Simulation summary

With AM05, we obtain for Sb_In^{0} (site 7 of 8) in In4P2AsSb [Pm, monoclinic] (cell size N_atoms = 32) a net spin moment of the cell of 0.074 μB and a largest spin moment on one atom of 0.013 μB.
Calculations on S_Cl in a sheet of LiO2Cl (on 1 of 8 sublattice sites) with DFT-r2SCAN yield a net spin moment of the cell of 1 μB.